Simulation summary

alpha-Gd₂NCl₃ by r2SCAN meta-GGA -> average volume of gadolinium atoms by Bader partitioning 16.6 Å^3, average volume of nitrogen atoms by Bader partitioning 16.2 Å^3, average volume of chlorine atoms by Bader partitioning 28.6 Å^3
La4Pt2Ga5 (P2/m) by r2SCAN meta-GGA -> average volume of lanthanum atoms by Bader partitioning 22.8 Å^3, average volume of platinum atoms by Bader partitioning 25.6 Å^3, average volume of gallium atoms by Bader partitioning 24.8 Å^3
tetragonal V₅Cr₄Mn (P4/mmm) by r2SCAN meta-GGA -> average volume of vanadium atoms by Bader partitioning 11.4 Å^3, average volume of chromium atoms by Bader partitioning 13.9 Å^3, average volume of manganese atoms by Bader partitioning 14.6 Å^3
tetragonal Hf₂Ir₅GaB₂ (P4/mbm) by r2SCAN meta-GGA -> average volume of hafnium atoms by Bader partitioning 11.6 Å^3, average volume of iridium atoms by Bader partitioning 17.7 Å^3, average volume of gallium atoms by Bader partitioning 10.9 Å^3, average volume of boron atoms by Bader partitioning 6.9 Å^3
orthorhombic La₂Al₃Sn₃ (Pmmm) by r2SCAN meta-GGA -> average volume of lanthanum atoms by Bader partitioning 22.7 Å^3, average volume of aluminum atoms by Bader partitioning 21.9 Å^3, average volume of tin atoms by Bader partitioning 29.4 Å^3
monoclinic Sc₂Ti₄Ga₃N₃ (C2/c) by r2SCAN meta-GGA -> average volume of scandium atoms by Bader partitioning 10.8 Å^3, average volume of titanium atoms by Bader partitioning 9.8 Å^3, average volume of gallium atoms by Bader partitioning 22.3 Å^3, average volume of nitrogen atoms by Bader partitioning 12.2 Å^3
triclinic NiV₁₁O₁₈ (P1) by r2SCAN+U -> average volume of nickel atoms by Bader partitioning 8.8 Å^3, average volume of vanadium atoms by Bader partitioning 7.8 Å^3, average volume of oxygen atoms by Bader partitioning 11.6 Å^3
tetragonal Pd₁₂Pt₃Zn (P4/mmm) by r2SCAN meta-GGA -> average volume of palladium atoms by Bader partitioning 14.7 Å^3, average volume of platinum atoms by Bader partitioning 16.9 Å^3, average volume of zinc atoms by Bader partitioning 11.1 Å^3
Ti2NbB6 (P6/mmm) by r2SCAN meta-GGA -> average volume of titanium atoms by Bader partitioning 8.4 Å^3, average volume of niobium atoms by Bader partitioning 11.3 Å^3, average volume of boron atoms by Bader partitioning 8.5 Å^3
monoclinic Ba₃Au₃Sn (C2/m) by r2SCAN meta-GGA -> average volume of barium atoms by Bader partitioning 30.0 Å^3, average volume of gold atoms by Bader partitioning 35.8 Å^3, average volume of tin atoms by Bader partitioning 30.2 Å^3
orthorhombic MoCrFe (Imma) by r2SCAN meta-GGA -> average volume of molybdenum atoms by Bader partitioning 15.4 Å^3, average volume of chromium atoms by Bader partitioning 10.9 Å^3, average volume of iron atoms by Bader partitioning 11.8 Å^3
Zr6C5 (P3112) by r2SCAN meta-GGA -> average volume of zirconium atoms by Bader partitioning 13.7 Å^3, average volume of carbon atoms by Bader partitioning 15.1 Å^3
orthorhombic Rh₅PdZn₆ (Cmmm) by r2SCAN meta-GGA -> average volume of rhodium atoms by Bader partitioning 16.3 Å^3, average volume of palladium atoms by Bader partitioning 16.1 Å^3, average volume of zinc atoms by Bader partitioning 10.5 Å^3
monoclinic Ba₃PbBi₆Se₁₃ (P2₁/m) by r2SCAN+rVV10 -> average volume of barium atoms by Bader partitioning 27.0 Å^3, average volume of lead atoms by Bader partitioning 25.5 Å^3, average volume of bismuth atoms by Bader partitioning 24.5 Å^3, average volume of selenium atoms by Bader partitioning 33.7 Å^3
monoclinic PuH₂Br₆ (C2/c) by r2SCAN+rVV10 -> average volume of plutonium atoms by Bader partitioning 19.5 Å^3, average volume of hydrogen atoms by Bader partitioning 5.8 Å^3, average volume of bromine atoms by Bader partitioning 37.8 Å^3
tetragonal Ni₁₂ZnSn₃ (P4/mmm) by r2SCAN meta-GGA -> average volume of nickel atoms by Bader partitioning 11.7 Å^3, average volume of zinc atoms by Bader partitioning 10.6 Å^3, average volume of tin atoms by Bader partitioning 14.7 Å^3
monoclinic KTlAgI₃ (P2₁/m) by r2SCAN+rVV10 -> average volume of potassium atoms by Bader partitioning 21.9 Å^3, average volume of thallium atoms by Bader partitioning 32.9 Å^3, average volume of silver atoms by Bader partitioning 22.7 Å^3, average volume of iodine atoms by Bader partitioning 50.1 Å^3
monoclinic WAs₂O₈ (C2/m) by r2SCAN+rVV10 -> average volume of tungsten atoms by Bader partitioning 8.9 Å^3, average volume of arsenic atoms by Bader partitioning 7.6 Å^3, average volume of oxygen atoms by Bader partitioning 15.0 Å^3
CaMgAu5 (I-4m2) by r2SCAN meta-GGA -> average volume of calcium atoms by Bader partitioning 13.4 Å^3, average volume of magnesium atoms by Bader partitioning 5.7 Å^3, average volume of gold atoms by Bader partitioning 23.4 Å^3
tetragonal Pu₄Cl₅F₄ (I4/m) by r2SCAN+U -> average volume of plutonium atoms by Bader partitioning 20.6 Å^3, average volume of chlorine atoms by Bader partitioning 24.7 Å^3, average volume of fluorine atoms by Bader partitioning 13.2 Å^3
orthorhombic Ta₃Nb₂Ru (Imma) by r2SCAN meta-GGA -> average volume of tantalum atoms by Bader partitioning 16.7 Å^3, average volume of niobium atoms by Bader partitioning 16.4 Å^3, average volume of ruthenium atoms by Bader partitioning 19.8 Å^3
orthorhombic SrCuGa₄ (Cmcm) by r2SCAN meta-GGA -> average volume of strontium atoms by Bader partitioning 17.8 Å^3, average volume of copper atoms by Bader partitioning 15.8 Å^3, average volume of gallium atoms by Bader partitioning 20.2 Å^3
orthorhombic Sc₂MnFeGe₂ (Ibam) by r2SCAN meta-GGA -> average volume of scandium atoms by Bader partitioning 11.7 Å^3, average volume of manganese atoms by Bader partitioning 13.6 Å^3, average volume of iron atoms by Bader partitioning 14.3 Å^3, average volume of germanium atoms by Bader partitioning 25.5 Å^3
orthorhombic Ag₂GeTeS₂ (Imm2) by r2SCAN+rVV10 -> average volume of silver atoms by Bader partitioning 22.6 Å^3, average volume of germanium atoms by Bader partitioning 16.4 Å^3, average volume of tellurium atoms by Bader partitioning 36.4 Å^3, average volume of sulfur atoms by Bader partitioning 25.5 Å^3
tetragonal Sr₂RhPd₃Sn₄ (P4̄m2) by r2SCAN meta-GGA -> average volume of strontium atoms by Bader partitioning 19.4 Å^3, average volume of rhodium atoms by Bader partitioning 23.4 Å^3, average volume of palladium atoms by Bader partitioning 24.1 Å^3, average volume of tin atoms by Bader partitioning 23.7 Å^3
rhombohedral Zr₂V₃Fe (R3̄m) by r2SCAN meta-GGA -> average volume of zirconium atoms by Bader partitioning 15.7 Å^3, average volume of vanadium atoms by Bader partitioning 15.4 Å^3, average volume of iron atoms by Bader partitioning 19.2 Å^3
orthorhombic Co₂AuZn₃ (Cmmm) by r2SCAN meta-GGA -> average volume of cobalt atoms by Bader partitioning 12.6 Å^3, average volume of gold atoms by Bader partitioning 19.3 Å^3, average volume of zinc atoms by Bader partitioning 11.9 Å^3
monoclinic Na₂SrZrCl₈ (P2/m) by r2SCAN+rVV10 -> average volume of sodium atoms by Bader partitioning 9.4 Å^3, average volume of strontium atoms by Bader partitioning 19.3 Å^3, average volume of zirconium atoms by Bader partitioning 11.7 Å^3, average volume of chlorine atoms by Bader partitioning 34.4 Å^3
monoclinic Tl₃Ni₂PaO₆ (C2/m) by r2SCAN+U -> average volume of thallium atoms by Bader partitioning 22.2 Å^3, average volume of nickel atoms by Bader partitioning 9.6 Å^3, average volume of protactinium atoms by Bader partitioning 15.4 Å^3, average volume of oxygen atoms by Bader partitioning 12.6 Å^3
hexagonal Y₃RhPtIn₃Ge (P6̄) by r2SCAN meta-GGA -> average volume of yttrium atoms by Bader partitioning 15.9 Å^3, average volume of rhodium atoms by Bader partitioning 23.4 Å^3, average volume of platinum atoms by Bader partitioning 29.6 Å^3, average volume of indium atoms by Bader partitioning 22.2 Å^3, average volume of germanium atoms by Bader partitioning 28.8 Å^3
monoclinic Zr₂NiGeSi (C2/m) by r2SCAN meta-GGA -> average volume of zirconium atoms by Bader partitioning 14.9 Å^3, average volume of nickel atoms by Bader partitioning 14.4 Å^3, average volume of germanium atoms by Bader partitioning 21.5 Å^3, average volume of silicon atoms by Bader partitioning 16.3 Å^3
orthorhombic MoNi₂Pt₅ (Pbam) by r2SCAN meta-GGA -> average volume of molybdenum atoms by Bader partitioning 12.1 Å^3, average volume of nickel atoms by Bader partitioning 10.2 Å^3, average volume of platinum atoms by Bader partitioning 16.2 Å^3